Simulation summary

compound & space group & system & theory & result \\
\hline
ordered Hf0.5Zr0.5S2 & - & ultrathin sheet, +2.4% uniaxial strain along the shortest lattice vector & DFT-PBEsol & harmonic mean of the directional hole effective masses 0.242 m_0; elastic strain energy 4.970 meV/atom; uniaxial stress as force per unit width (positive for tension) 1.778 N/m \\
AgCu3O2 & R-3m & - & r2SCAN+D4 & harmonic mean of the directional hole effective masses 0.544 m_0 \\